{"formula": "orthorhombic NiYC₂", "sg": "Amm2", "case": "(0 1 0) slab, 9.0 Å slab", "xc": "DFT (LDA)", "E_vac − EF [eV]": 4.51}